{"compound": "CoSi", "space_group": "Immm", "system": "+3.38% shear strain between [010] and [001]", "method": "MACE-MPA-0 (machine-learned potential)", "softest optical mode frequency at q = 0 (negative if unstable) [cm⁻¹]": 111.6}